DFT results

Crystal  System  Functional  DOS near EF (about ±0.2 eV) [states/eV per atom]
orthorhombic Mo2C(110) surface  11.1 Å thin film  DFT (r2SCAN)  0.560